Calculated properties

We ran PBEsol on the (001) surface of Cr [Im-3m] (7.0 Å film) (remark: doubtful) and found that its γ_surf is 4.11 J/m^2. In experiments on Cr (bcc, Im-3m), the mean surface energy is 2.32 J/m² (best value, extrapolated to 0 K).
We ran PET-OMat-S (machine-learned potential) on the (110) surface of Ti2ZrCN2 [I4mm] (4.4 Å film) and found that its γ_surf is 1.33 J/m^2.